Simulation summary

| crystal | space group | method | result | measured |
|---|---|---|---|---|
| Li2CaMg2Tl5 | P4/mmm | DFT (PBEsol) | calculated VBM–CBM gap 0.00 eV | - |
| Cu1 K1 La2 S3 Te1 | Cmcm, orthorhombic | DFT (PBEsol) | calculated minimum direct band gap 1.39 eV | - |
| Cu3 K4 Sn20 | R3, rhombohedral | r2SCAN+rVV10 | average volume per atom 31.2 Å³/atom | - |
| NaBe2(BO3)F2 | R32 | r2SCAN meta-GGA | calculated minimum direct band gap 6.79 eV | - |
| LaMg3 | Fm-3m | r2SCAN meta-GGA | ΔH_f -0.15 eV/atom | formation enthalpy = -53.6 kJ/mol, or -0.139 eV/atom |
| Ba1 F6 Te1 | Fdd2, orthorhombic | r2SCAN meta-GGA | ε_inf 2.44; min. optical phonon freq. (Γ point) 35 cm^-1; ω_max(Γ) with LO–TO splitting 628 cm^-1; mean polar phonon frequency 106 cm^-1 | - |
| Ba2Zn3As2O2 | I4/mmm | G0W0 with spin-orbit coupling | calculated VBM–CBM gap 1.14 eV | - |
| Na1 Pb2 Tl4 Tm1 | I4/mmm, tetragonal | DFT (PBEsol) | thermal pressure coefficient at 300 K (PBEsol) 3.31 MPa/K; adiabatic dT/dP at T = 300 K (DFT-PBEsol) 14.3 K/GPa | - |
| Ca1 Ga2 | P63/mmc, hexagonal | r2SCAN meta-GGA | average volume per atom 21.0 Å³/atom | - |
| F6 Ge1 Hg3 | R-3, rhombohedral | HSE06 hybrid DFT | calculated minimum direct band gap 3.36 eV | - |
| C4 Ni1 Sc3 | Immm, orthorhombic | r2SCAN+rVV10 | ΔH_f -0.57 eV/atom | - |
| Ba4 O10 Pb3 | Cmce, orthorhombic | r2SCAN meta-GGA | ΔH_f -2.04 eV/atom | - |